First-principles data

With r2SCAN with the RPA's correction, we obtain for a neutral N vacancy in ZrTaN (P4/nmm) a N vacancy formation energy with RPA correction of 3.56 eV. With DD-RSH-CAM with spin-orbit coupling, we obtain for Y$_{2}$ZrO$_{5}$ (C2/c) a calculated band gap of 6.07 eV. Calculations on the CrTa$_{11}$N$_{12}$(1 0 $\bar{1}$) surface (C2) with DFT (r2SCAN) yield a work function of 4.54 eV. Calculations on ordered Ba$_{0.8}$Sr$_{0.2}$ZrO$_{3}$ (R$\bar{3}$m) with DFT (r2SCAN) yield a shear modulus G of 99 GPa and a Young modulus of 246 GPa. Calculations on a neutral Mo-site vacancy (VMo) in BaMo(PO$_{4}$)$_{2}$ (P$\bar{1}$) with r2SCAN+U yield a change in net magnetic moment per vacancy of 2 Bohr magnetons. With r2SCAN+rVV10, we obtain for the (111) surface of HfTi2Ge (Cmcm) a γ$_{surf}$ of 2.30 J/m². With HSEsol, we obtain for Y$_{6}$Bi$_{17}$TcO$_{36}$ (P1) a calculated band gap of 2.61 eV. Calculations on Ce$_{2}$Ni$_{2}$In (P4/mbm) with DFT (r2SCAN) yield a D$_{calc}$ of 8.38 g/cm³, a decomposition energy ΔE$_{d}$ (compound minus competing phases) of -6 meV atom⁻¹, an atomisation energy per atom of 4.38 eV/atom and a total DOS at the Fermi energy of 1.32 per eV per atom. With RPBE, we obtain for the ZrFe$_{3}$(10$\bar{1}$0) surface (P6$_{3}$/mmc) an energy of hydrogen adsorption with the revised Perdew–Burke–Ernzerhof (RPBE) functional of -0.81 eV, an energy of chlorine adsorption with the revised Perdew–Burke–Ernzerhof (RPBE) functional of -2.39 eV and a DFT-RPBE ΔΔE_ads(H − Cl) of 1.57 eV. Calculations on MgSb$_{2}$(PO$_{4}$)$_{2}$(OH)$_{2}$ (P1) with DFT (r2SCAN) yield a D$_{calc}$ of 3.73 g/cm³, a decomposition energy ΔE$_{d}$ (compound minus competing phases) of 70 meV atom⁻¹ and an atomisation energy per atom of 4.68 eV/atom. Calculations on Y$_{3}$SnN$_{2}$ (P6$_{3}$/mmc) with DFT (r2SCAN) yield an E$_{form}$ of -1.54 eV/atom. With DFT (r2SCAN), we obtain for La$_{3}$Mg$_{4}$Si$_{4}$ (Immm) a magnetic moment per atom of 0.09 μ_B/atom.